| Compound | Space group | Theory | Result |
|---|---|---|---|
| BaPdAgSb2 | I-4m2 | r2SCAN+rVV10 | n(Sb 5s) per atom summed over filled states 1.7; centroid of the occupied Sb 5s PDOS (E_F = 0) -9.72 eV; n(Sb 5p) per atom summed over filled states 3.9; centroid of the occupied Sb 5p PDOS (E_F = 0) -3.14 eV |
| SrEu2NpO6 | C2/m | r2SCAN+U | n(Np 5f) per atom summed over filled states 3.6; centroid of the occupied Np 5f PDOS (E_F = 0) -2.13 eV; n(O 2p) per atom summed over filled states 4.8; centroid of the occupied O 2p PDOS (E_F = 0) -3.48 eV |
| I6Pb2RbTl | R3 | r2SCAN+rVV10 | n(Rb 4p) per atom summed over filled states 6.0; VBM-referenced center of mass of the occupied Rb 4p partial DOS -10.37 eV; n(Tl 6s) per atom summed over filled states 2.0; VBM-referenced center of mass of the occupied Tl 6s partial DOS -4.15 eV; n(Tl 6p) per atom summed over filled states 0.9; n(Pb 6s) per atom summed over filled states 2.0 |
| Ca3Ga9Ni2 | Immm | r²SCAN | n(Ni 3d) per atom summed over filled states 8.9; centroid of the occupied Ni 3d PDOS (E_F = 0) -1.76 eV; n(Ga 4s) per atom summed over filled states 1.1; centroid of the occupied Ga 4s PDOS (E_F = 0) -6.77 eV; n(Ga 4p) per atom summed over filled states 2.4; centroid of the occupied Ga 4p PDOS (E_F = 0) -3.26 eV |
| As5Nb4Rh5 | I-4 | r²SCAN | n(Nb 4d) per atom summed over filled states 4.0; VBM-referenced center of mass of the occupied Nb 4d partial DOS -2.47 eV; n(Rh 4d) per atom summed over filled states 8.2; VBM-referenced center of mass of the occupied Rh 4d partial DOS -3.02 eV; n(As 4s) per atom summed over filled states 1.6; VBM-referenced center of mass of the occupied As 4s partial DOS -11.30 eV |
| Cs2SeTe2Tl2 | C2/m | r2SCAN+rVV10 | n(Cs 5p) per atom summed over filled states 6.0; centroid of the occupied Cs 5p PDOS (E_F = 0) -8.86 eV; n(Tl 6s) per atom summed over filled states 1.6; centroid of the occupied Tl 6s PDOS (E_F = 0) -5.47 eV; n(Tl 6p) per atom summed over filled states 1.4; n(Te 5s) per atom summed over filled states 1.8 |
| InSb3Se6 | P21/m | r2SCAN+rVV10 | n(Se 4p) per atom summed over filled states 4.5; VBM-referenced center of mass of the occupied Se 4p partial DOS -3.10 eV |
| ZrCo2Ga3 | Cmcm | r²SCAN | n(Zr 4d) per atom summed over filled states 3.0; centroid of the occupied Zr 4d PDOS (E_F = 0) -2.35 eV; n(Co 3d) per atom summed over filled states 7.9; centroid of the occupied Co 3d PDOS (E_F = 0) -1.92 eV; n(Ga 4s) per atom summed over filled states 1.1; centroid of the occupied Ga 4s PDOS (E_F = 0) -7.10 eV |
| C10H10N4O2 | C2/c | r2SCAN+rVV10 | n(N 2p) per atom summed over filled states 3.5; VBM-referenced center of mass of the occupied N 2p partial DOS -4.80 eV |
| GaIn2Ir | I4_1/amd | r²SCAN | n(Ga 4s) per atom summed over filled states 1.3; VBM-referenced center of mass of the occupied Ga 4s partial DOS -6.37 eV; n(Ga 4p) per atom summed over filled states 2.0; VBM-referenced center of mass of the occupied Ga 4p partial DOS -3.21 eV |
| AgIn3Sr2Zn4 | P-4m2 | r²SCAN | n(Ag 4d) per atom summed over filled states 9.9; centroid of the occupied Ag 4d PDOS (E_F = 0) -4.94 eV; n(Zn 3d) per atom summed over filled states 10; centroid of the occupied Zn 3d PDOS (E_F = 0) -7.47 eV; n(In 5s) per atom summed over filled states 1.6; centroid of the occupied In 5s PDOS (E_F = 0) -5.65 eV |
| LaSnY2 | P4/mmm | r²SCAN | n(Sn 5s) per atom summed over filled states 1.3; centroid of the occupied Sn 5s PDOS (E_F = 0) -7.46 eV; n(Sn 5p) per atom summed over filled states 3.1; centroid of the occupied Sn 5p PDOS (E_F = 0) -2.24 eV |
| ClO8Se2Tb3 | Pnma | r²SCAN | n(Tb 5d) per atom summed over filled states 1.2; VBM-referenced center of mass of the occupied Tb 5d partial DOS -2.73 eV; n(Se 4p) per atom summed over filled states 2.1; VBM-referenced center of mass of the occupied Se 4p partial DOS -4.98 eV; n(Cl 3p) per atom summed over filled states 5.5; VBM-referenced center of mass of the occupied Cl 3p partial DOS -1.90 eV |
| Au3Ba7Sr | Cm | r2SCAN+rVV10 | n(Ba 5p) per atom summed over filled states 6.0; centroid of the occupied Ba 5p PDOS (E_F = 0) -14.64 eV; n(Au 5d) per atom summed over filled states 9.8; centroid of the occupied Au 5d PDOS (E_F = 0) -5.00 eV |
| Hf4InMn | C2/c | r²SCAN | n(In 5p) per atom summed over filled states 2.6; centroid of the occupied In 5p PDOS (E_F = 0) -2.37 eV |
| Cu2LiO2 | Pnma | r2SCAN+U | n(Cu 3d) per atom summed over filled states 9.5; VBM-referenced center of mass of the occupied Cu 3d partial DOS -3.52 eV; n(O 2p) per atom summed over filled states 5.2; VBM-referenced center of mass of the occupied O 2p partial DOS -3.78 eV |
| CdCu2MnS4 | I-42m | r²SCAN | n(S 3p) per atom summed over filled states 5.0; centroid of the occupied S 3p PDOS (E_F = 0) -3.36 eV |
| Ca3Ga3Zn2 | Cmcm | r²SCAN | n(Zn 3d) per atom summed over filled states 10; centroid of the occupied Zn 3d PDOS (E_F = 0) -7.28 eV; n(Ga 4s) per atom summed over filled states 1.5; centroid of the occupied Ga 4s PDOS (E_F = 0) -6.03 eV; n(Ga 4p) per atom summed over filled states 3.2; centroid of the occupied Ga 4p PDOS (E_F = 0) -1.78 eV |
| C8H8N2Se | P21/c | r2SCAN+rVV10 | n(C 2p) per atom summed over filled states 2.7; VBM-referenced center of mass of the occupied C 2p partial DOS -5.47 eV; n(H 1s) per atom summed over filled states 0.7; VBM-referenced center of mass of the occupied H 1s partial DOS -6.36 eV; n(N 2p) per atom summed over filled states 3.3; VBM-referenced center of mass of the occupied N 2p partial DOS -6.66 eV |
| C22H36N6NiO2S4 | P-1 | r2SCAN+rVV10 | n(C 2p) per atom summed over filled states 2.7; VBM-referenced center of mass of the occupied C 2p partial DOS -6.36 eV; n(O 2p) per atom summed over filled states 4.6; VBM-referenced center of mass of the occupied O 2p partial DOS -4.95 eV; n(S 3p) per atom summed over filled states 4.3; VBM-referenced center of mass of the occupied S 3p partial DOS -3.43 eV |
| Pd3CuAl4 | R3 | r²SCAN | n(Pd 4d) per atom summed over filled states 9.3; centroid of the occupied Pd 4d PDOS (E_F = 0) -4.37 eV; n(Cu 3d) per atom summed over filled states 9.7; centroid of the occupied Cu 3d PDOS (E_F = 0) -3.96 eV; n(Al 3p) per atom summed over filled states 2.2; centroid of the occupied Al 3p PDOS (E_F = 0) -4.36 eV |
| Nb3CuN | Cmcm | r²SCAN | n(Nb 4d) per atom summed over filled states 4.0; centroid of the occupied Nb 4d PDOS (E_F = 0) -2.44 eV; n(Cu 3d) per atom summed over filled states 9.6; centroid of the occupied Cu 3d PDOS (E_F = 0) -3.58 eV; n(N 2p) per atom summed over filled states 4.0; centroid of the occupied N 2p PDOS (E_F = 0) -6.02 eV |
| La2Mn2Cu15 | R-3m | r²SCAN | n(Cu 3d) per atom summed over filled states 9.7; centroid of the occupied Cu 3d PDOS (E_F = 0) -3.24 eV |
| AuCuLa2Mg4 | Amm2 | r²SCAN | n(Au 5d) per atom summed over filled states 9.7; centroid of the occupied Au 5d PDOS (E_F = 0) -5.31 eV |
| Ag4Ba3Zn4 | Immm | r²SCAN | n(Ba 5p) per atom summed over filled states 6.0; centroid of the occupied Ba 5p PDOS (E_F = 0) -14.10 eV; n(Ag 4d) per atom summed over filled states 9.9; centroid of the occupied Ag 4d PDOS (E_F = 0) -5.06 eV; n(Zn 3d) per atom summed over filled states 10; centroid of the occupied Zn 3d PDOS (E_F = 0) -7.51 eV |
| Au3Sb4Tm3 | I-43d | r²SCAN | n(Sb 5p) per atom summed over filled states 3.7; VBM-referenced center of mass of the occupied Sb 5p partial DOS -2.82 eV |
| N2O5S3 | P2_1/c | r2SCAN+rVV10 | n(N 2p) per atom summed over filled states 3.7; VBM-referenced center of mass of the occupied N 2p partial DOS -2.75 eV; n(S 3p) per atom summed over filled states 1.8; VBM-referenced center of mass of the occupied S 3p partial DOS -5.39 eV; n(O 2p) per atom summed over filled states 4.7; VBM-referenced center of mass of the occupied O 2p partial DOS -2.93 eV |
| ClMoO3 | P1 | r2SCAN+rVV10 | n(Mo 4d) per atom summed over filled states 3.3; VBM-referenced center of mass of the occupied Mo 4d partial DOS -4.71 eV; n(O 2p) per atom summed over filled states 4.7; VBM-referenced center of mass of the occupied O 2p partial DOS -3.03 eV; n(Cl 3p) per atom summed over filled states 4.8; VBM-referenced center of mass of the occupied Cl 3p partial DOS -2.38 eV |
| O9S2U | P-1 | r²SCAN | n(U 6d) per atom summed over filled states 1.6; VBM-referenced center of mass of the occupied U 6d partial DOS -3.54 eV; n(U 5f) per atom summed over filled states 2.7; VBM-referenced center of mass of the occupied U 5f partial DOS -1.39 eV; n(S 3p) per atom summed over filled states 1.3; VBM-referenced center of mass of the occupied S 3p partial DOS -6.45 eV |
| B4Cr3Si | Pmmm | r²SCAN | n(Cr 3d) per atom summed over filled states 5.3; centroid of the occupied Cr 3d PDOS (E_F = 0) -2.86 eV; n(Si 3p) per atom summed over filled states 2.6; centroid of the occupied Si 3p PDOS (E_F = 0) -5.65 eV; n(B 2p) per atom summed over filled states 2.6; centroid of the occupied B 2p PDOS (E_F = 0) -6.27 eV |
| ScPSe2S2 | P-1 | r2SCAN+rVV10 | n(Sc 3d) per atom summed over filled states 1.6; VBM-referenced center of mass of the occupied Sc 3d partial DOS -2.59 eV; n(P 3p) per atom summed over filled states 2.9; n(Se 4p) per atom summed over filled states 4.4; VBM-referenced center of mass of the occupied Se 4p partial DOS -2.33 eV; n(S 3p) per atom summed over filled states 4.6 |
| LiO14P4Ru2 | P-1 | r²SCAN | n(Ru 4d) per atom summed over filled states 6.0; centroid of the occupied Ru 4d PDOS (E_F = 0) -3.22 eV; n(P 3p) per atom summed over filled states 1.0; centroid of the occupied P 3p PDOS (E_F = 0) -7.37 eV; n(O 2p) per atom summed over filled states 4.8; centroid of the occupied O 2p PDOS (E_F = 0) -5.20 eV |